First-principles data

When Cs4N6BrCl in Cmmm is calculated with PET-MAD-S 1.6 (machine-learned potential), the transverse speed of sound in a polycrystal is 1.566 km/s and the elastic Debye temperature is 173.0 K. We ran r²SCAN on ZnHg3S4 in P63mc and found that its formation energy is -0.4 eV/atom.